r2SCAN meta-GGA predicts that Zr2MnFe [P4/mmm] has an ε″ (interband, 0.5 eV) of 47, an ε″ (interband, 0.75 eV) of 26, an ε″ (interband, 1 eV) of 16, an ε″ (interband, 1.25 eV) of 19, an ε″ (interband, 1.5 eV) of 20 and an ε″ (interband, 2 eV) of 14.
r2SCAN meta-GGA gives CaAu3InAl [C2/c] an ε″ (interband, 0.5 eV) of 97, an ε″ (interband, 0.75 eV) of 69, an ε″ (interband, 1 eV) of 48, an ε″ (interband, 1.25 eV) of 40, an ε″ (interband, 1.5 eV) of 30 and an ε″ (interband, 2 eV) of 18.
r2SCAN meta-GGA predicts that CrNi6Zn [P4/mmm] has an ε″ (interband, 3 eV) of 13 and an ε″ (interband, 5 eV) of 5.5.
r2SCAN meta-GGA predicts that PrGa6 [P4/nbm] has an ε″ (interband, 3 eV) of 25 and an ε″ (interband, 5 eV) of 5.8.
r2SCAN meta-GGA gives Dy2Ni2Al [Immm] an ε″ (interband, 0.5 eV) of 68, an ε″ (interband, 0.75 eV) of 46, an ε″ (interband, 1 eV) of 35, an ε″ (interband, 1.25 eV) of 32, an ε″ (interband, 1.5 eV) of 22 and an ε″ (interband, 2 eV) of 19.
r2SCAN+rVV10 gives InTi3Se6 [P-3m1] an ε″ (interband, 3 eV) of 8.2 and an ε″ (interband, 5 eV) of 9.2.
r2SCAN meta-GGA gives Mg6AgIn2 [C2/m] an ε″ (interband, 3 eV) of 5.0 and an ε″ (interband, 5 eV) of 1.1.
r2SCAN+U predicts that Sr3Fe2RuO9 [P-3m1] has an ε″ (interband, 3 eV) of 5.2 and an ε″ (interband, 5 eV) of 2.0.
r2SCAN meta-GGA gives V3Ru3Rh2 [Pmmm] an ε″ (interband, 0.5 eV) of 111, an ε″ (interband, 0.75 eV) of 68, an ε″ (interband, 1 eV) of 53, an ε″ (interband, 1.25 eV) of 47, an ε″ (interband, 1.5 eV) of 42 and an ε″ (interband, 2 eV) of 46.
r2SCAN meta-GGA predicts that Ba2Pt4Zn5 [Fmmm] has an ε″ (interband, 0.5 eV) of 79, an ε″ (interband, 0.75 eV) of 47, an ε″ (interband, 1 eV) of 40, an ε″ (interband, 1.25 eV) of 27, an ε″ (interband, 1.5 eV) of 21 and an ε″ (interband, 2 eV) of 17.
r2SCAN meta-GGA predicts that YPd3Si [P4mm] has an ε″ (interband, 3 eV) of 10 and an ε″ (interband, 5 eV) of 5.1.
r2SCAN meta-GGA gives Sr2CaSi2 [Immm] an ε″ (interband, 3 eV) of 12 and an ε″ (interband, 5 eV) of 5.6.
r2SCAN meta-GGA predicts that MgAg2Cd [Fm-3m] has an ε″ (interband, 0.5 eV) of 32, an ε″ (interband, 0.75 eV) of 6.6, an ε″ (interband, 1 eV) of 2.5, an ε″ (interband, 1.25 eV) of 1.3, an ε″ (interband, 1.5 eV) of 0.76 and an ε″ (interband, 2 eV) of 3.8.
r2SCAN meta-GGA gives Ca2ZnAl [P4/mmm] an ε″ (interband, 0.5 eV) of 130, an ε″ (interband, 0.75 eV) of 26, an ε″ (interband, 1 eV) of 11, an ε″ (interband, 1.25 eV) of 7.1, an ε″ (interband, 1.5 eV) of 8.4 and an ε″ (interband, 2 eV) of 13.
r2SCAN meta-GGA gives Y4NSe2S [P2/m] an ε″ (interband, 3 eV) of 3.3 and an ε″ (interband, 5 eV) of 6.2.
r2SCAN meta-GGA gives Mg2IrAg [P4/mmm] an ε″ (interband, 3 eV) of 13 and an ε″ (interband, 5 eV) of 3.8.